The DFT code (rVV10) run on Mg2(acetylenedicarboxylate)₂(dabco) finished: binding of NF3 = 22.4 kJ/mol, density = 0.750 g/cm³, largest sphere that fits = 6.92 Å, largest sphere that passes = 5.7 Å